Calculated properties

Q: What does ωB97M-V//r²SCAN+rVV10 give for atomic Cl adsorbed on bare diamond(100), with symmetric dimers (2×1) (coverage of 0.99 × 10¹⁴ cm⁻²) (remark: the same calculation in r2SCAN+rVV10 missed its lab check)?
A: The E_ads (vs. ½ Cl2) is -1.91 eV.